DFT results

α-quartz SiO2 [P3221], complex of C incorporated on the O sublattice and Mg incorporated on the Si sublattice, charge +1, C1 symmetry, atom: the defect's C, with 2 O and 1 Si as neighbours / r²SCAN / highest local vibrational mode (LVM) frequency with only this atom allowed to move 1007 cm-1 / middle principal Einstein frequency of the atom with the rest of the lattice held fixed 742 cm-1 / Einstein-oscillator wavenumber ν̃_E for one atom vibrating along its axis of smallest force constant in an otherwise rigid lattice 401 cm-1
4H-SiC [P63mc], Al on Si's site next to interstitial C, 4H polytype, charge 0, Cs symmetry, atom: the defect's C, with 1 C, 2 Si and 1 Al as neighbours / r²SCAN / highest local vibrational mode (LVM) frequency with only this atom allowed to move 1346 cm-1 / middle principal Einstein frequency of the atom with the rest of the lattice held fixed 531 cm-1 / Einstein-oscillator wavenumber ν̃_E for one atom vibrating along its axis of smallest force constant in an otherwise rigid lattice 438 cm-1
Si, complex of substitutional N and a H interstitial, charge 0, C3v symmetry, atom: the defect's N, with 3 Si and 1 H as neighbours / r²SCAN / highest local vibrational mode (LVM) frequency with only this atom allowed to move 612 cm-1 / middle principal Einstein frequency of the atom with the rest of the lattice held fixed 603 cm-1 / Einstein-oscillator wavenumber ν̃_E for one atom vibrating along its axis of smallest force constant in an otherwise rigid lattice 354 cm-1
monoclinic HfO2 [P21/c], interstitial O next to interstitial O, charge -2, C1 symmetry, atom: the other of the defect's two O, with 1 O and 4 Hf as neighbours / r²SCAN / highest local vibrational mode (LVM) frequency with only this atom allowed to move 729 cm-1 / middle principal Einstein frequency of the atom with the rest of the lattice held fixed 594 cm-1 / Einstein-oscillator wavenumber ν̃_E for one atom vibrating along its axis of smallest force constant in an otherwise rigid lattice 373 cm-1
InGaZnO4 [P2/m], N incorporated on the O sublattice, Ga and Zn ordered in rows, charge 0, Cs symmetry, atom: the defect's N, with 2 Ga and 1 Zn as neighbours / r²SCAN / highest local vibrational mode (LVM) frequency with only this atom allowed to move 644 cm-1 / middle principal Einstein frequency of the atom with the rest of the lattice held fixed 585 cm-1 / Einstein-oscillator wavenumber ν̃_E for one atom vibrating along its axis of smallest force constant in an otherwise rigid lattice 368 cm-1
β-Si3N4, Si on the N site, charge -1, C1 but nearly Cs symmetry, atom: the defect's Si, with 3 Si as neighbours / RPBE at r2SCAN's lattice / highest local vibrational mode (LVM) frequency with only this atom allowed to move 521 cm-1
Si2N2O [Cmc21], complex of C incorporated on the N sublattice and a H interstitial, charge 0, C1 symmetry, atom: the defect's C, with 1 H and 3 Si as neighbours / r²SCAN / highest local vibrational mode (LVM) frequency with only this atom allowed to move 941 cm-1 / middle principal Einstein frequency of the atom with the rest of the lattice held fixed 901 cm-1 / Einstein-oscillator wavenumber ν̃_E for one atom vibrating along its axis of smallest force constant in an otherwise rigid lattice 897 cm-1
alpha-Al2O3, complex of C incorporated on the Al sublattice and N incorporated on the O sublattice, charge -2, C1 symmetry, atom: the defect's N, with 1 C and 3 Al as neighbours / r²SCAN / highest local vibrational mode (LVM) frequency with only this atom allowed to move 1291 cm-1 / middle principal Einstein frequency of the atom with the rest of the lattice held fixed 556 cm-1 / Einstein-oscillator wavenumber ν̃_E for one atom vibrating along its axis of smallest force constant in an otherwise rigid lattice 412 cm-1
bixbyite In2O3 [Ia-3], complex of C incorporated on the O sublattice and Mo incorporated on the In sublattice, charge +1, C1 symmetry, atom: the defect's C, with 1 Mo, 3 In and 2 O as neighbours / r²SCAN / highest local vibrational mode (LVM) frequency with only this atom allowed to move 944 cm-1 / middle principal Einstein frequency of the atom with the rest of the lattice held fixed 444 cm-1 / Einstein-oscillator wavenumber ν̃_E for one atom vibrating along its axis of smallest force constant in an otherwise rigid lattice 402 cm-1
beta-Ga2O3 [C2/m], P incorporated on the Ga sublattice, charge +2, at a 4-fold site of Ga, Cs symmetry, atom: the defect's P, with 4 O as neighbours / r²SCAN / highest local vibrational mode (LVM) frequency with only this atom allowed to move 729 cm-1 / middle principal Einstein frequency of the atom with the rest of the lattice held fixed 714 cm-1 / Einstein-oscillator wavenumber ν̃_E for one atom vibrating along its axis of smallest force constant in an otherwise rigid lattice 687 cm-1
ordered Hf0.5Zr0.5O2 [Pc], complex of Sc incorporated on the Hf sublattice and a H interstitial, polar orthorhombic phase, Hf and Zr in alternate (001) planes, charge -2, C1 symmetry, atom: the defect's H, with 1 Zr, 1 Hf and 5 O as neighbours / r²SCAN / highest local vibrational mode (LVM) frequency with only this atom allowed to move 1531 cm-1 / middle principal Einstein frequency of the atom with the rest of the lattice held fixed 1311 cm-1 / Einstein-oscillator wavenumber ν̃_E for one atom vibrating along its axis of smallest force constant in an otherwise rigid lattice 1047 cm-1
AlN, complex of O incorporated on the N sublattice and a vacant Al site, charge -2, Cs symmetry, atom: the defect's O, with 3 Al as neighbours / RPBE at r2SCAN's lattice / highest local vibrational mode (LVM) frequency with only this atom allowed to move 615 cm-1
cubic diamond (C), complex of substitutional As and substitutional N, charge 0, Cs symmetry, atom: the defect's N, with 2 C and 1 As as neighbours / r²SCAN (remark: further local modes may be missing) / highest local vibrational mode (LVM) frequency with only this atom allowed to move 1161 cm-1 / middle principal Einstein frequency of the atom with the rest of the lattice held fixed 1112 cm-1 / Einstein-oscillator wavenumber ν̃_E for one atom vibrating along its axis of smallest force constant in an otherwise rigid lattice 568 cm-1
monoclinic ZrO2 [P21/c], complex of a vacant O site and a H interstitial, charge -1, at a 4-fold site of O, C1 symmetry, atom: the defect's H, with 3 Zr and 2 O as neighbours / r²SCAN (remark: the structure may be metastable in r2SCAN) / highest local vibrational mode (LVM) frequency with only this atom allowed to move 1436 cm-1 / middle principal Einstein frequency of the atom with the rest of the lattice held fixed 1056 cm-1 / Einstein-oscillator wavenumber ν̃_E for one atom vibrating along its axis of smallest force constant in an otherwise rigid lattice 602 cm-1